DFT results

We ran ωB97M-V/SMD//B3LYP-D4 on the fifth transition state in the aqueous cleavage of the Si-O bond of SiF3-OSi(NH2)3 (a cluster model of silicon oxynitride) by OH⁻ (3 further explicit waters, etchant at 1 mol/L, associative path; at this point: Si-O breaks) and found that its Si-O Wiberg bond order (bond to the leaving group) is 0.13, its intrinsic atomic orbital charge on the central Si is 1.95 e and its intrinsic atomic orbital charge on the leaving O is -1.02 e.